| Crystal | Space group | Case | Functional | Remark | Result |
|---|---|---|---|---|---|
| hexagonal gallium nitride | - | point defect W_i, N↑ − N↓ equivalent to 0 μB at q = +4 and 1 μB at q = +3, higher-lying local minimum at q = +4 | HISS + one-dimensional multiphonon theory with HSE06 coupling | the repulsion is overstated; depends on where the coupling is taken; such values missed their lab check badly, and real capture can be far faster | direct multiphonon capture cross-section at 300 K (hole capture at charge +3) 1.5e-22 cm² |
| 4H-silicon carbide | P63mc | Cl_C-V_C complex, hh configuration (hexagonal C site + hexagonal C site), total magnetic moment 1 μB for q = +2 and 0 μB for q = +1, metastable configuration for q = +2 | r²SCAN + one-dimensional multiphonon theory with HSE06 coupling | such values missed their lab check badly, and real capture can be far faster | direct multiphonon capture cross-section at 300 K (hole capture at charge +1) 1.7e-18 cm² |
| beta-Ga2O3 | C2/m | vacancy of O next to a vacancy of O, on the O site with 3 Ga neighbours at a mean 1.91 Å and the O site with 3 Ga neighbours at a mean 1.87 Å, net spin 0 μB at charge +2 and 1 μB at charge +1 | r²SCAN + one-dimensional multiphonon theory with HSE06 coupling | one charge is never the lowest (negative U); from an extrapolated curve; near or past the s-wave limit, so it only shows fast capture; such values missed their lab check badly, and real capture can be far faster | direct multiphonon capture cross-section at 300 K (electron capture at charge +2) 4.1e-14 cm² |
| monoclinic HfO2 | P21/c | Sr on Hf's site next to interstitial H, net spin 1 μB at charge -2 and 0 μB at charge -3 | r²SCAN + one-dimensional multiphonon theory with HSE06 coupling | one charge is never the lowest (negative U); the pair isn't bound at some charges; one vibration describes it poorly; depends on where the coupling is taken; such values missed their lab check badly, and real capture can be far faster | direct multiphonon capture cross-section at 300 K (electron capture at charge -2) 2.4e-18 cm² |